First-principles data

* NiPd$_2$(001) slab (space group I4/mmm), slab thickness = 16.3 Å: HSE06 (remark: doubtful: the cells may be in different spin or electronic states, so their differences needn't come from the stated change) density of states within about 0.2 eV of the Fermi level 0.321 states/eV per atom, spin polarisation near the Fermi level -31.05 %, largest spin moment on one atom 1.425 μB
* Al$_2$Au$_3$(10$\bar{1}$1) slab (space group R$\bar{3}$m), slab thickness = 10.5 Å: HISS density of states within about 0.2 eV of the Fermi level 0.270 states/eV per atom
* ZnAgNiLa$_2$(001) slab (space group P2$_1$/m), slab thickness = 6.9 Å: PBEsol density of states within about 0.2 eV of the Fermi level 0.922 states/eV per atom
* Ta3WMn2 (space group P4/mmm), (110) surface, 8.7 Å film: SOGGA density of states within about 0.2 eV of the Fermi level 0.927 states/eV per atom
* Sn$_2$Al$_3$PtCa$_3$(10$\bar{1}$0) slab (space group P$\bar{6}$2m), slab thickness = 12.5 Å: r²SCAN+SOC density of states within about 0.2 eV of the Fermi level 0.449 states/eV per atom
* C49 zirconium disilicide(100) slab, slab thickness = 5.5 Å: HSE06 density of states within about 0.2 eV of the Fermi level 0.590 states/eV per atom
* Ir$_3$ZrY$_2$(10$\bar{1}$0) slab (space group P6$_3$/mmc), slab thickness = 14.6 Å: PBEsol density of states within about 0.2 eV of the Fermi level 0.603 states/eV per atom
* AlAg$_2$Ba(10$\bar{1}$0) slab (space group R$\bar{3}$m), slab thickness = 7.9 Å: PBEsol density of states within about 0.2 eV of the Fermi level 0.619 states/eV per atom
* Ni$_3$CoFe$_2$(11$\bar{2}$0) slab (space group P$\bar{3}$m1), slab thickness = 3.7 Å: HSE06 (remark: doubtful: the cells may be in different spin or electronic states, so their differences needn't come from the stated change) density of states within about 0.2 eV of the Fermi level 0.180 states/eV per atom, spin polarisation near the Fermi level 1.11 %, largest spin moment on one atom 3.312 μB
* Pd$_2$B(010) slab (space group Pnnm), slab thickness = 7.6 Å: optB88-vdW (remark: doubtful) density of states within about 0.2 eV of the Fermi level 0.315 states/eV per atom
* Ni$_2$ZrMg, (110) thin film, slab thickness of about 9 Å: vdW-DF-cx density of states within about 0.2 eV of the Fermi level 0.702 states/eV per atom
* RuMoWV(110) slab (space group F$\bar{4}$3m), slab thickness = 8.7 Å: PBEsol density of states within about 0.2 eV of the Fermi level 0.920 states/eV per atom
* NiCoMo$_2$Si$_2$(11$\bar{2}$0) slab (space group R3m), slab thickness = 3.9 Å: HSE06 density of states within about 0.2 eV of the Fermi level 0.512 states/eV per atom
* Al$_2$Rh$_3$Mo (space group P4/mmm): PBEsol density of states within about 0.2 eV of the Fermi level 0.385 states/eV per atom, shear modulus (Hill average) 135.0 GPa, Young's modulus (Hill average) 341.0 GPa, elastic constant C11 438.0 GPa, elastic constant C12 115.8 GPa, elastic constant C13 174.6 GPa
* In$_8$AuPd$_6$(0001) slab (space group R$\bar{3}$), slab thickness = 11.0 Å: HSE06 (remark: doubtful) density of states within about 0.2 eV of the Fermi level 0.292 states/eV per atom
* Pt2PdB (space group Cmcm), (100) surface, 8.4 Å film: LDA density of states within about 0.2 eV of the Fermi level 0.563 states/eV per atom